Relaxed structures from a DFT study of these cases:
- a regular Si-Si bond with added 2 H near the interface of SiO2 on relaxed Si0.25Ge0.75(001)
- a regular Si-Si bond near the interface of SiO2 on relaxed Si0.25Ge0.75(001)

They can include metastable forms and reference structures, such as a clean host or a free molecule. Learned potentials proposed many of the starting structures, and made any amorphous part.

A periodic cell (Ge70H6O72Si66, charge +2), relaxed in r2SCAN:
214
Lattice="11.2212 0 0 0 11.2212 0 0.0683 0.5976 30.4881" pbc="T T T"
O 10.558 5.564 0.054
O 11.19 0.36 0.389
Ge 1.623 7.419 0.42
O 3.569 11.142 0.431
Ge 6.665 1.134 0.456
H 8.583 8.162 0.483
O 5.289 9.258 0.468
Si 4.494 4.634 0.65
H 5.516 5.722 0.654
Si 7.583 7.093 0.662
Si 1.023 1.53 0.824
Si 10.104 10.422 0.772
Si 9.671 4.491 0.88
Si 5.88 8.366 1.715
Si 2.792 0.378 1.825
Ge 5.635 2.904 1.865
Ge 2.765 5.782 1.856
Ge 0.096 8.66 1.923
Ge 8.334 0.188 2.006
Ge 11.057 3.043 2.126
Ge 8.447 5.775 2.374
Ge 4.262 7.224 3.191
Ge 4.195 1.603 3.329
Ge 7.046 9.83 3.315
Ge 1.575 10.03 3.275
Ge 1.41 4.413 3.371
Ge 9.687 1.601 3.483
Ge 6.981 4.244 3.463
Ge 9.945 7.298 3.468
Ge 0.039 0.147 4.732
Ge 5.606 0.1 4.708
Ge 5.556 5.779 4.747
Si 2.925 8.616 4.704
Si 2.837 3.012 4.757
Si 8.486 8.631 4.829
Si 8.398 2.987 4.929
Ge 0.055 5.803 4.86
Ge 1.437 1.602 6.115
Si 4.192 4.38 6.144
Ge 1.516 7.246 6.135
Ge 7.059 7.176 6.114
Si 4.23 9.969 6.124
Ge 7.006 1.522 6.169
Si 9.831 4.389 6.184
Si 9.866 9.999 6.158
Ge 2.847 0.156 7.543
Ge 5.634 8.598 7.542
Ge 8.473 0.148 7.581
Ge 0.021 2.989 7.566
Ge 5.589 2.98 7.563
Ge 2.854 5.784 7.585
Ge 8.44 5.776 7.586
Ge 0.04 8.614 7.57
Ge 4.204 1.583 8.996
Ge 9.844 1.588 8.992
Ge 7.045 4.346 8.988
Ge 1.44 4.37 8.985
Ge 4.24 7.208 8.985
Ge 9.834 7.206 8.987
Ge 1.46 9.986 9.001
Ge 7.054 9.97 8.979
Si 2.84 3 10.408
Si 8.468 2.977 10.401
Ge 5.617 5.764 10.411
Ge 11.219 5.752 10.411
Si 2.858 8.593 10.412
Si 8.435 8.599 10.398
Ge 0.029 11.388 10.433
Ge 5.64 11.386 10.415
Si 9.809 9.969 11.74
Ge 1.463 1.619 11.805
Ge 7.081 1.606 11.797
Si 9.824 4.338 11.78
Si 4.208 4.372 11.773
Ge 1.453 7.161 11.762
Ge 7.039 7.197 11.778
Si 4.241 9.969 11.76
Ge 11.179 8.549 13.109
Ge 11.24 3.016 13.239
Ge 5.655 3.06 13.184
Ge 2.822 5.718 13.227
Ge 8.428 5.732 13.163
Ge 5.587 8.58 13.21
Ge 2.908 11.393 13.17
Ge 8.486 11.37 13.203
Ge 1.395 9.962 14.428
Ge 4.338 1.609 14.593
Ge 9.838 7.09 14.569
Ge 4.139 7.191 14.647
Ge 7.089 9.924 14.591
Ge 9.845 1.603 14.652
Ge 1.444 4.345 14.748
Ge 7.001 4.471 14.697
Si 8.504 8.524 15.945
Si 2.665 8.601 15.932
Si 8.432 3.031 16.003
Ge 0.086 11.344 15.971
Ge 5.756 11.369 16.012
Si 2.884 2.872 16.062
Ge 11.236 5.817 16.163
Ge 5.564 5.925 16.162
Ge 3.776 10.369 17.049
Si 2.046 0.858 17.146
Si 10.307 9.504 17.12
Si 7.217 1.555 17.345
Si 0.839 7.839 17.275
Si 4.263 4.302 17.398
Ge 9.905 4.205 17.523
Si 7.058 7.393 17.456
H 10.931 3.155 17.971
O 8.435 0.891 18.25
O 7.742 6.262 18.389
O 3.295 5.097 18.498
O 6.496 8.552 18.478
H 3.988 10.007 18.514
Si 5.551 2.671 18.559
O 9.875 9.921 18.65
O 1.869 0.801 18.797
O 1.036 7.723 18.916
O 4.37 1.614 18.992
Si 8.885 5.517 19.257
Si 9.007 11.085 19.371
Si 2.929 1.597 19.739
O 0.894 5.239 19.651
O 2.273 3.054 19.824
Si 2.382 4.638 19.766
O 9.951 6.637 19.763
O 6.256 3.201 19.91
Si 0.332 6.723 19.986
Si 6.652 9.175 19.977
O 7.693 10.407 20.033
O 9.984 0.627 20.427
O 5.203 9.702 20.501
O 8.166 4.853 20.551
Si 6.712 4.286 21.004
O 5.588 5.447 21.034
O 7.157 8.032 21.026
O 3.177 1.018 21.205
O 2.993 5.122 21.166
O 3.962 7.519 21.264
O 0.671 7.167 21.49
Si 4.227 5.989 21.708
Si 4.407 8.998 21.74
Si 10.549 11.464 21.912
O 10.028 9.947 22.108
O 3.11 9.833 22.19
O 0.933 11.451 22.181
O 6.819 3.508 22.396
Si 2.541 11.344 22.383
Si 6.93 8.012 22.639
O 5.52 8.791 22.929
O 9.871 1.242 22.976
Si 0.507 6.926 23.079
O 6.889 6.496 23.185
O 4.23 5.842 23.317
O 11.032 5.508 23.405
O 8.136 8.711 23.413
Si 9.664 9.172 23.469
O 10.748 8.025 23.713
O 3.083 0.633 23.82
O 1.938 7.021 23.807
Si 6.549 3.052 23.916
O 5.144 2.278 24.072
O 9.725 3.499 24.215
O 7.668 1.96 24.325
Si 9.281 1.971 24.287
Si 3.199 6.29 24.486
Si 10.099 4.991 24.618
Si 7.176 5.929 24.682
O 9.732 10.157 24.71
O 6.603 4.414 24.813
Si 4.069 1.377 24.871
O 8.781 5.896 24.86
O 2.757 4.967 25.29
O 3.911 7.339 25.484
O 9.822 1.301 25.664
O 3.158 2.391 25.735
O 6.51 6.957 25.759
Si 10.259 10.994 25.941
O 4.791 11.574 25.925
O 10.915 4.992 26.009
O 0.652 10.896 26.086
Si 3.192 3.863 26.373
Si 5.171 7.564 26.471
O 5.222 9.138 26.871
O 4.643 4.212 27.006
Si 4.526 10.574 27.182
O 9.609 10.341 27.279
O 2.921 10.447 27.345
Si 1.454 11.063 27.483
O 2.173 3.878 27.61
Si 10.672 5.023 27.591
O 4.968 6.711 27.843
O 1.369 1.389 27.911
O 9.153 5.48 27.956
Si 5.143 5.144 28.22
O 0.488 6.132 28.194
O 10.952 3.555 28.254
Si 1.211 2.898 28.428
O 6.691 4.755 28.494
Si 10.311 9.807 28.625
O 0.667 10.202 28.616
O 5.045 11.146 28.639
O 10.274 8.212 28.875
Si 8.02 5.417 29.105
Si 0.119 7.106 29.428
O 4.283 4.847 29.572
H 7.42 2.302 29.712
O 7.601 6.875 29.715
O 9.546 10.549 29.837
O 1.631 2.908 29.993
O 8.62 4.491 30.323
Si 5.077 11.303 30.263
H 2.758 9.003 30.441

A periodic cell (Ge70H6O72Si66), relaxed in r2SCAN:
214
Lattice="11.2212 0 0 0 11.2212 0 0.0683 0.5976 30.4881" pbc="T T T"
H 2.706 8.443 0.016
O 10.609 5.59 0.109
O 11.087 0.25 0.417
O 3.587 11.156 0.42
Ge 6.696 1.168 0.496
Ge 1.681 7.418 0.495
O 5.372 9.325 0.466
H 2.963 3.005 0.696
Si 3.988 4.072 0.7
H 5.822 5.663 0.737
Si 6.985 6.595 0.738
Si 0.936 1.43 0.776
Si 9.691 4.508 0.902
Si 10.049 10.295 0.869
Si 5.934 8.444 1.732
Si 2.763 0.385 1.798
Ge 5.676 2.913 1.921
Ge 2.857 5.801 1.909
Ge 8.336 0.176 2.045
Ge 0.116 8.617 1.991
Ge 11.087 3.024 2.09
Ge 8.431 5.774 2.368
Ge 4.336 7.245 3.232
Ge 4.189 1.579 3.342
Ge 1.601 10.028 3.305
Ge 1.426 4.412 3.381
Ge 7.045 9.852 3.372
Ge 9.724 1.6 3.497
Ge 7.01 4.231 3.529
Ge 9.923 7.278 3.5
Ge 0.045 0.137 4.739
Si 2.938 8.606 4.713
Ge 5.576 11.305 4.734
Si 2.837 3 4.756
Ge 5.577 5.751 4.775
Si 8.487 8.62 4.845
Si 8.423 2.95 4.944
Ge 0.037 5.769 4.855
Ge 1.442 1.591 6.133
Ge 1.508 7.225 6.136
Ge 7.066 7.165 6.147
Ge 7.006 1.503 6.188
Si 4.187 4.363 6.166
Si 9.834 4.365 6.218
Si 4.224 9.949 6.167
Si 9.869 9.99 6.179
Ge 5.636 8.584 7.55
Ge 2.842 11.367 7.548
Ge 0.025 2.973 7.57
Ge 5.597 2.966 7.554
Ge 2.843 5.771 7.573
Ge 8.451 5.76 7.592
Ge 0.044 8.597 7.56
Ge 8.472 11.357 7.582
Ge 4.207 1.575 9.005
Ge 9.846 1.574 9.006
Ge 7.046 4.333 8.999
Ge 1.439 4.359 8.998
Ge 4.234 7.191 8.993
Ge 9.838 7.196 9.001
Ge 1.455 9.973 9.012
Ge 7.058 9.956 8.995
Si 2.845 2.993 10.394
Si 8.472 2.97 10.39
Ge 5.613 5.75 10.395
Ge 11.218 5.739 10.402
Si 2.861 8.583 10.398
Si 8.44 8.589 10.39
Ge 0.026 11.372 10.426
Ge 5.64 11.377 10.402
Si 9.807 9.959 11.747
Ge 1.467 1.612 11.8
Ge 7.083 1.598 11.792
Si 9.823 4.33 11.783
Si 4.21 4.363 11.773
Ge 1.452 7.154 11.76
Ge 7.037 7.183 11.773
Si 4.242 9.963 11.76
Ge 8.426 5.725 13.15
Ge 11.182 8.541 13.092
Ge 11.244 3.009 13.221
Ge 5.656 3.051 13.165
Ge 2.824 5.713 13.208
Ge 5.591 8.572 13.19
Ge 2.909 11.389 13.154
Ge 8.484 11.366 13.188
Ge 1.391 9.961 14.418
Ge 4.34 1.608 14.585
Ge 9.842 1.602 14.638
Ge 9.837 7.088 14.558
Ge 4.14 7.187 14.633
Ge 7.085 9.921 14.582
Ge 1.448 4.341 14.735
Ge 6.998 4.46 14.686
Si 8.51 8.529 15.932
Si 2.665 8.598 15.914
Si 8.428 3.02 15.992
Ge 0.084 11.348 15.956
Ge 5.756 11.365 16.001
Si 2.886 2.874 16.055
Ge 11.242 5.817 16.141
Ge 5.561 5.92 16.144
Ge 3.769 10.37 17.034
Si 2.041 0.862 17.131
Si 10.311 9.512 17.112
Si 7.213 1.548 17.341
Si 0.838 7.838 17.253
Si 4.266 4.303 17.397
Si 7.057 7.391 17.423
Ge 9.902 4.211 17.496
H 10.922 3.169 17.98
O 8.415 0.894 18.288
O 7.738 6.28 18.389
O 3.298 5.085 18.518
O 6.483 8.552 18.453
H 3.968 10.013 18.503
Si 5.557 2.672 18.55
O 9.895 9.936 18.654
O 1.864 0.807 18.792
O 1.038 7.719 18.903
O 4.367 1.623 18.991
Si 8.887 5.52 19.231
Si 9.007 11.077 19.381
Si 2.927 1.596 19.729
O 0.89 5.24 19.672
Si 2.377 4.633 19.776
O 9.948 6.637 19.765
O 2.266 3.05 19.858
O 6.263 3.165 19.925
Si 0.328 6.732 19.973
Si 6.647 9.152 19.951
O 7.709 10.364 20.048
O 9.966 0.618 20.465
O 8.162 4.858 20.53
O 5.205 9.689 20.493
Si 6.729 4.262 20.997
O 7.126 7.984 20.99
O 5.572 5.392 21.058
O 3.188 1.003 21.193
O 2.974 5.123 21.184
O 3.98 7.501 21.287
O 0.665 7.209 21.475
Si 4.223 5.964 21.727
Si 4.421 8.989 21.74
Si 10.559 11.476 21.941
O 3.13 9.828 22.206
O 10.024 9.975 22.179
O 0.949 11.439 22.177
O 6.905 3.492 22.395
Si 2.556 11.342 22.379
Si 6.923 7.967 22.602
O 5.544 8.79 22.921
O 9.935 1.272 23.023
Si 0.503 6.941 23.058
O 6.847 6.457 23.16
O 10.986 5.53 23.333
O 4.214 5.817 23.338
O 8.159 8.612 23.36
Si 9.649 9.15 23.503
O 10.782 8.048 23.742
O 3.086 0.651 23.816
O 1.93 7 23.795
Si 6.6 3.033 23.907
O 5.24 2.175 24.005
O 7.768 2.026 24.382
Si 9.38 1.972 24.369
O 9.922 3.471 24.397
Si 3.2 6.314 24.502
Si 10.137 5.034 24.618
Si 7.141 5.904 24.66
Si 4.108 1.385 24.845
O 6.544 4.398 24.799
O 8.744 5.829 24.809
O 9.573 10.079 24.789
O 2.776 5.038 25.381
O 3.923 7.404 25.447
O 9.878 1.213 25.711
O 3.264 2.485 25.657
O 6.504 6.956 25.729
O 4.768 11.588 25.934
O 10.988 5.277 25.963
Si 10.212 10.881 25.996
O 0.598 10.643 26.076
Si 3.258 3.9 26.412
Si 5.18 7.601 26.449
O 5.248 9.174 26.846
O 4.693 4.262 27.061
Si 4.516 10.586 27.195
O 2.909 10.407 27.34
O 9.574 10.315 27.375
Si 1.42 10.989 27.437
Si 10.738 5.098 27.541
O 1.31 1.362 27.609
O 2.234 3.801 27.635
O 4.973 6.772 27.827
O 9.23 5.576 27.917
O 10.931 3.54 27.984
Si 1.139 2.816 28.269
Si 5.2 5.224 28.26
O 0.609 6.045 28.287
O 6.765 4.881 28.465
O 5.035 11.172 28.635
Si 10.318 9.749 28.696
O 0.642 10.282 28.674
O 10.418 8.147 28.799
Si 8.111 5.512 29.082
Si 0.223 7.075 29.482
O 4.376 4.97 29.612
O 7.745 6.982 29.719
H 7.469 2.342 29.763
O 1.407 2.696 29.839
O 9.492 10.302 29.964
O 8.689 4.538 30.265
Si 5.107 11.358 30.268

A periodic cell (Ge70H6O72Si66), relaxed in r2SCAN:
214
Lattice="11.2212 0 0 0 11.2212 0 0.0683 0.5976 30.4881" pbc="T T T"
O 10.54 5.554 0.055
O 11.19 0.352 0.374
O 3.564 11.156 0.427
Ge 6.666 1.141 0.484
Ge 1.621 7.413 0.464
H 8.569 8.168 0.495
O 5.27 9.263 0.479
Si 4.494 4.633 0.676
H 5.519 5.718 0.661
Si 7.564 7.104 0.685
Si 1.021 1.519 0.838
Si 10.103 10.42 0.792
Si 9.659 4.494 0.918
Si 5.871 8.368 1.726
Si 2.784 0.384 1.833
Ge 5.632 2.905 1.883
Ge 2.771 5.777 1.883
Ge 0.089 8.668 1.941
Ge 8.339 0.179 2.017
Ge 11.059 3.033 2.121
Ge 8.436 5.786 2.385
Ge 4.266 7.23 3.22
Ge 4.191 1.597 3.348
Ge 7.037 9.826 3.332
Ge 1.576 10.036 3.299
Ge 1.406 4.403 3.394
Ge 9.689 1.6 3.504
Ge 6.973 4.252 3.491
Ge 9.945 7.299 3.496
Ge 0.029 0.148 4.737
Ge 5.604 0.097 4.71
Si 2.919 8.622 4.708
Si 2.832 3.007 4.761
Ge 5.549 5.765 4.757
Si 8.486 8.628 4.829
Si 8.402 2.988 4.924
Ge 0.053 5.802 4.861
Ge 1.431 1.598 6.131
Ge 7.055 7.175 6.125
Si 4.226 9.97 6.141
Ge 7.006 1.527 6.177
Si 4.18 4.377 6.167
Si 9.829 4.388 6.201
Ge 1.513 7.245 6.151
Si 9.858 9.997 6.174
Ge 2.841 0.154 7.537
Ge 5.63 8.598 7.531
Ge 8.468 0.153 7.572
Ge 5.589 2.975 7.55
Ge 11.236 2.99 7.559
Ge 2.843 5.784 7.579
Ge 8.44 5.774 7.578
Ge 0.034 8.61 7.561
Ge 4.2 1.584 8.999
Ge 9.843 1.585 8.999
Ge 7.043 4.343 8.991
Ge 1.431 4.37 8.993
Ge 4.237 7.206 8.989
Ge 9.828 7.206 8.994
Ge 1.453 9.983 9.006
Ge 7.051 9.97 8.981
Si 2.837 3.001 10.389
Si 8.466 2.978 10.383
Ge 11.21 5.748 10.396
Ge 5.613 5.76 10.389
Si 2.857 8.592 10.393
Si 8.432 8.602 10.38
Ge 0.024 11.383 10.419
Ge 5.634 11.385 10.395
Si 9.803 9.967 11.738
Ge 1.462 1.62 11.797
Ge 7.079 1.605 11.786
Si 9.818 4.336 11.777
Si 4.205 4.371 11.765
Ge 1.447 7.161 11.755
Ge 7.034 7.194 11.767
Si 4.238 9.971 11.755
Ge 8.423 5.733 13.142
Ge 11.176 8.548 13.086
Ge 11.238 3.015 13.216
Ge 5.651 3.059 13.158
Ge 2.82 5.719 13.203
Ge 5.586 8.579 13.186
Ge 2.904 11.393 13.15
Ge 8.48 11.371 13.182
Ge 1.388 9.963 14.416
Ge 4.336 1.612 14.578
Ge 9.839 1.605 14.633
Ge 9.833 7.091 14.554
Ge 4.138 7.191 14.631
Ge 7.082 9.925 14.578
Ge 1.444 4.346 14.728
Ge 6.996 4.468 14.677
Si 8.504 8.528 15.93
Si 2.661 8.599 15.914
Si 2.879 2.876 16.047
Si 8.425 3.027 15.981
Ge 0.081 11.35 15.954
Ge 5.753 11.371 15.995
Ge 11.239 5.821 16.138
Ge 5.563 5.926 16.141
Ge 3.769 10.371 17.03
Si 2.039 0.862 17.129
Si 10.309 9.508 17.103
Si 7.214 1.555 17.33
Si 0.837 7.837 17.259
Si 4.266 4.301 17.381
Si 7.058 7.391 17.435
Ge 9.9 4.209 17.488
H 10.92 3.164 17.966
O 8.424 0.897 18.262
O 7.737 6.274 18.395
Si 5.552 2.672 18.54
O 3.308 5.089 18.506
O 6.494 8.549 18.473
H 3.972 10.013 18.499
O 9.883 9.925 18.644
O 1.866 0.808 18.79
O 1.03 7.716 18.91
O 4.373 1.612 18.984
Si 8.886 5.508 19.232
Si 9.01 11.083 19.361
Si 2.934 1.593 19.724
O 0.901 5.23 19.659
O 2.284 3.051 19.849
Si 2.391 4.634 19.765
O 9.95 6.62 19.769
O 6.234 3.192 19.916
Si 0.33 6.714 19.975
Si 6.658 9.168 19.965
O 7.707 10.392 20.04
O 9.984 0.623 20.431
O 8.165 4.841 20.532
O 5.213 9.702 20.504
Si 6.714 4.28 20.99
O 5.594 5.445 21.043
O 7.153 8.024 21.022
O 3.187 1.006 21.192
O 2.995 5.126 21.17
O 3.97 7.519 21.274
O 0.666 7.158 21.487
Si 4.232 5.987 21.711
Si 4.418 9 21.741
Si 10.558 11.466 21.91
O 10.045 9.948 22.116
O 3.121 9.833 22.2
O 0.944 11.455 22.181
O 6.837 3.51 22.391
Si 2.553 11.348 22.379
Si 6.935 8.009 22.632
O 5.53 8.795 22.932
O 9.887 1.244 22.981
Si 0.512 6.921 23.075
O 6.892 6.496 23.188
O 4.233 5.838 23.322
O 11.042 5.505 23.42
O 8.146 8.706 23.4
Si 9.672 9.169 23.471
O 10.755 8.021 23.715
O 3.094 0.643 23.816
O 1.945 7.024 23.799
Si 6.561 3.053 23.909
O 5.162 2.269 24.061
O 9.748 3.496 24.237
O 7.683 1.966 24.323
Si 9.297 1.969 24.295
Si 3.205 6.298 24.489
Si 10.11 4.994 24.638
Si 7.178 5.931 24.685
O 9.723 10.148 24.717
O 6.606 4.413 24.81
Si 4.08 1.384 24.872
O 8.783 5.893 24.857
O 2.759 4.986 25.306
O 3.92 7.355 25.475
O 9.828 1.287 25.669
O 3.174 2.415 25.718
O 6.511 6.961 25.757
O 4.795 11.587 25.932
O 10.916 5.011 26.028
Si 10.262 10.978 25.951
O 0.655 10.878 26.078
Si 3.198 3.876 26.387
Si 5.174 7.574 26.475
O 5.229 9.15 26.863
O 4.646 4.227 27.017
Si 4.532 10.585 27.197
O 9.617 10.329 27.287
O 2.925 10.451 27.332
Si 1.455 11.062 27.48
O 2.173 3.872 27.613
Si 10.672 5.031 27.617
O 4.964 6.721 27.84
O 1.364 1.395 27.873
O 9.151 5.48 27.967
O 10.952 3.55 28.248
Si 5.146 5.156 28.242
O 0.495 6.13 28.215
Si 1.209 2.891 28.435
O 6.695 4.774 28.495
Si 10.319 9.803 28.645
O 0.674 10.206 28.612
O 5.045 11.15 28.648
O 10.292 8.207 28.876
Si 8.023 5.428 29.133
Si 0.129 7.103 29.463
O 4.282 4.861 29.582
H 7.411 2.29 29.723
O 7.599 6.888 29.722
O 9.55 10.55 29.842
O 1.634 2.884 29.989
O 8.614 4.493 30.338
Si 5.078 11.314 30.287
H 2.749 8.986 30.444

A periodic cell (Ge70H6O72Si66), relaxed in r2SCAN:
214
Lattice="11.2212 0 0 0 11.2212 0 0.0683 0.5976 30.4881" pbc="T T T"
O 10.582 5.502 0.01
Si 7.875 7.356 0.313
O 11.191 0.353 0.383
O 3.547 11.17 0.427
Ge 6.653 1.137 0.49
Ge 1.623 7.406 0.454
H 5.545 5.705 0.58
O 5.219 9.268 0.585
Si 4.516 4.636 0.652
Si 10.109 10.408 0.785
Si 1.012 1.526 0.856
Si 9.658 4.501 0.907
H 6.418 7.26 1.401
Si 2.778 0.393 1.844
Ge 5.638 2.921 1.885
Ge 2.775 5.771 1.869
Si 5.698 8.498 1.946
Ge 0.087 8.661 1.94
Ge 8.344 0.184 2.001
Ge 11.044 3.042 2.13
Ge 8.391 5.905 2.222
Ge 4.191 1.613 3.348
Ge 4.149 7.235 3.316
Ge 1.556 10.048 3.304
Ge 7.004 4.33 3.424
Ge 1.402 4.406 3.393
Ge 7.065 9.879 3.384
Ge 9.671 1.612 3.508
Ge 9.92 7.284 3.466
Ge 5.59 0.126 4.736
Ge 0.01 0.161 4.74
Si 2.827 3.015 4.765
Ge 0.035 5.809 4.848
Ge 5.548 5.774 4.752
Si 2.843 8.644 4.771
Si 8.495 8.619 4.839
Si 8.381 3.031 4.897
Ge 1.424 1.606 6.132
Ge 7.045 7.183 6.13
Ge 7.001 1.565 6.176
Si 4.178 4.385 6.167
Si 9.821 4.395 6.195
Ge 1.462 7.246 6.185
Si 4.213 9.981 6.157
Si 9.85 10.004 6.183
Ge 2.831 0.167 7.548
Ge 5.623 8.606 7.538
Ge 8.458 0.171 7.566
Ge 5.579 2.989 7.562
Ge 11.227 2.997 7.558
Ge 2.834 5.79 7.579
Ge 8.434 5.779 7.579
Ge 11.227 8.619 7.59
Ge 4.193 1.593 9.009
Ge 9.839 1.591 9.001
Ge 1.426 4.373 8.995
Ge 7.039 4.351 8.998
Ge 4.23 7.21 8.992
Ge 9.809 7.208 9.012
Ge 1.447 9.988 9.016
Ge 7.046 9.983 8.982
Si 2.831 3.008 10.396
Si 8.463 2.982 10.388
Ge 5.608 5.766 10.395
Ge 11.206 5.751 10.402
Si 2.853 8.596 10.399
Si 8.419 8.61 10.39
Ge 5.629 11.391 10.402
Ge 11.239 11.39 10.426
Si 9.8 9.97 11.744
Ge 1.459 1.623 11.803
Ge 7.077 1.607 11.792
Si 9.816 4.337 11.782
Si 4.203 4.375 11.771
Ge 1.445 7.163 11.761
Ge 7.026 7.198 11.775
Si 4.235 9.973 11.761
Ge 8.42 5.734 13.144
Ge 11.175 8.551 13.092
Ge 11.237 3.016 13.223
Ge 5.649 3.06 13.164
Ge 2.82 5.721 13.21
Ge 5.582 8.58 13.195
Ge 2.903 11.395 13.155
Ge 8.479 11.372 13.189
Ge 1.39 9.963 14.421
Ge 4.338 1.61 14.584
Ge 9.842 1.603 14.64
Ge 9.834 7.088 14.556
Ge 4.141 7.188 14.641
Ge 7.083 9.921 14.583
Ge 1.446 4.343 14.734
Ge 6.998 4.467 14.684
Si 8.506 8.523 15.933
Si 2.664 8.598 15.918
Si 8.429 3.024 15.987
Ge 0.084 11.348 15.963
Ge 5.757 11.368 16
Si 2.882 2.872 16.055
Ge 11.241 5.817 16.139
Ge 5.569 5.923 16.152
Ge 3.773 10.368 17.037
Si 2.044 0.858 17.14
Si 10.313 9.5 17.102
Si 7.224 1.546 17.337
Si 0.841 7.831 17.259
Si 4.276 4.291 17.387
Si 7.071 7.385 17.447
Ge 9.908 4.204 17.493
H 10.931 3.158 17.963
O 8.438 0.888 18.265
O 7.755 6.27 18.406
Si 5.562 2.66 18.544
O 3.324 5.074 18.519
O 6.511 8.543 18.487
H 3.981 10.006 18.505
O 9.886 9.908 18.644
O 1.874 0.801 18.802
O 1.038 7.706 18.908
O 4.382 1.602 18.991
Si 8.901 5.498 19.243
Si 9.025 11.073 19.363
Si 2.947 1.58 19.737
O 0.919 5.218 19.664
Si 2.408 4.621 19.778
O 9.967 6.604 19.788
O 2.298 3.038 19.869
O 6.245 3.181 19.918
Si 0.349 6.703 19.979
Si 6.679 9.163 19.978
O 7.722 10.392 20.051
O 10.013 0.603 20.427
O 8.181 4.822 20.539
O 5.234 9.692 20.519
Si 6.73 4.261 20.997
O 7.183 8.021 21.034
O 5.616 5.433 21.051
O 3.205 0.987 21.202
O 3.013 5.115 21.181
O 3.995 7.504 21.281
O 0.705 7.152 21.485
Si 4.254 5.972 21.718
Si 4.442 8.983 21.753
Si 10.582 11.438 21.906
O 10.074 9.916 22.105
O 3.141 9.811 22.209
O 0.966 11.434 22.194
O 6.843 3.483 22.394
Si 2.576 11.327 22.39
Si 6.964 8 22.645
O 5.554 8.776 22.945
O 9.898 1.209 22.973
Si 0.543 6.898 23.07
O 6.931 6.484 23.192
O 4.261 5.821 23.329
O 11.074 5.476 23.393
O 8.17 8.706 23.418
Si 9.705 9.148 23.468
O 10.772 7.986 23.71
O 3.127 0.613 23.828
O 1.97 7.002 23.81
Si 6.583 3.03 23.916
O 5.184 2.25 24.09
O 9.759 3.471 24.198
O 7.702 1.938 24.322
Si 9.316 1.944 24.283
Si 3.231 6.273 24.497
Si 10.145 4.96 24.611
Si 7.22 5.91 24.686
O 9.796 10.134 24.705
O 6.646 4.394 24.81
Si 4.104 1.354 24.893
O 8.827 5.869 24.851
O 2.781 4.955 25.303
O 3.952 7.321 25.489
O 9.854 1.275 25.66
O 3.184 2.382 25.728
O 6.551 6.935 25.761
Si 10.306 10.97 25.947
O 10.973 4.947 25.989
O 4.817 11.563 25.963
O 0.698 10.895 26.091
Si 3.222 3.848 26.385
Si 5.212 7.54 26.482
O 5.267 9.117 26.873
O 4.676 4.198 27
Si 4.561 10.544 27.219
O 9.655 10.306 27.273
O 2.955 10.394 27.34
Si 1.499 11.036 27.496
O 2.217 3.852 27.627
Si 10.717 4.972 27.576
O 5.006 6.683 27.845
O 1.453 1.361 27.925
O 9.176 5.365 27.894
O 11.002 3.501 28.224
Si 5.167 5.113 28.238
O 0.505 6.109 28.167
Si 1.26 2.865 28.453
O 6.709 4.705 28.496
Si 10.346 9.784 28.637
O 0.703 10.173 28.612
O 5.058 11.086 28.687
O 10.307 8.185 28.873
Si 8.067 5.347 29.073
Si 0.158 7.07 29.431
O 4.284 4.824 29.568
O 7.708 6.851 29.579
H 7.39 2.264 29.716
O 9.581 10.543 29.826
O 1.645 2.894 30.015
O 8.647 4.456 30.313
Si 5.067 11.3 30.32
H 2.751 8.98 30.437
